{"formula": "amorphous mixed oxide of indium, gallium and zinc in the atomic proportions 2:3:1", "case": "In atom (bonded to 5 O; 3.95 Å from the defect) at an O vacancy (charge 0; the missing O was bonded to 1 In and 2 Ga; nearest metals Ga at 1.7 Å, Ga at 1.8 Å, In at 2.6 Å, In at 3.2 Å and Zn at 3.5 Å)", "xc": "HSE06 on r2SCAN geometries", "remark": "such values missed their lab check, which had only other elements; a learned potential made the glass", "indium-115 quadrupolar coupling C_Q [MHz]": -261}
{"formula": "amorphous In-Ga oxide (In:Ga = 1:1)", "case": "In atom (bonded to 6 O; to 5 O without the defect; 3.99 Å from the defect) at an O vacancy holding one H (charge -1; as H on metal; the missing O was bonded to 3 In and 1 Ga; nearest metals Ga at 1.7 Å, In at 2.0 Å, In at 2.4 Å, In at 2.7 Å and In at 2.9 Å)", "xc": "LAK on r2SCAN geometries", "remark": "such values missed their lab check, which had only other elements; a learned potential made the glass; the structure isn't a minimum in HSE06; it may ionize in a larger cell; metals trap two of the electrons, and in HSE06 such forms are almost never as stable as charge +1", "indium-115 quadrupolar coupling C_Q [MHz]": -281}